Calculated properties

According to r2SCAN+rVV10, the reaction H* + H* → H2(g) (recombinative desorption) at the two atoms of one dimer (Ga-H and As-H) on otherwise clean GaAs(001)-c(4×4)α (central dimer of the block, 1.28 nm² surface cell) (remark: the surface rearranged as it relaxed) has a zero-point correction to the activation barrier of -0.08 eV and a zero-point correction to the reaction energy (to the separated products) of -0.12 eV.
According to scalar-relativistic LDA, the gallium–yttrium neutral-atom pair in isolation (energy: CM frame, scattering: classical, potential: repulsive part, state: lowest found) (remark: not checked against measurements) has a momentum-transfer cross section (at 100 eV) of 4.23 Å², a momentum-transfer cross section (at 300 eV) of 2.58 Å², a momentum-transfer cross section (at 1000 eV) of 1.41 Å² and a momentum-transfer cross section (at 3000 eV) of 0.750 Å².
According to a collision-limit estimate on PBE0-D3(BJ), the gas-phase reaction Ir(thd)(chd) → Ir(thd) + chd (chd: 1,3-cyclohexadiene, thd: 2,2,6,6-tetramethyl-3,5-heptanedionato) (remark: not checked against measurements) has a log10 of an upper bound on the high-pressure rate constant in s⁻¹ (200 °C) of -25.6, a log10 of an upper bound on the high-pressure rate constant in s⁻¹ (300 °C) of -17.5 and a log10 of an upper bound on the high-pressure rate constant in s⁻¹ (400 °C) of -11.9.
At the ωB97X-D3(BJ) level, BCl3 + CH3CH(CH3)OH → BCl2OCH(CH3)2 + HCl (gas-phase protonolysis) shows an activation entropy at 298 K and 1 bar (from separated reactants, singlet path) of -169.3 J/(mol K) and a zero-point contribution to the activation enthalpy (from separated reactants, singlet path) of -7.1 kJ/mol.